Calculated properties

formula, symmetry, method, result
Mo6IrCu, Pm-3, BLYP, electronic density of states near the Fermi level (within about 0.2 eV) 1.043 states/eV per atom
WIr3, Pm-3m, HISS, electronic density of states near the Fermi level (within about 0.2 eV) 0.481 states/eV per atom; average Fermi velocity 5.796 10⁵ m/s